With MACE-MPA-0 (machine-learned potential), we obtain for As₂CCa₃Hf [P-6m2] a mean atomic volume of 25.1 Å3/atom.
Calculations on ordered CdSe₀.₅Te₀.₅ [P-4m2] with PBE+SOC yield a mean atomic volume of 32.5 Å3/atom.
Calculations on F₅IPb₃ [Cmc2₁] (under 3 GPa) with DFT-LDA yield a mean atomic volume of 17.7 Å3/atom.
Calculations on Mg4ZrSnSi2N8 [P1] with revTPSS yield a mean atomic volume of 12.4 Å3/atom.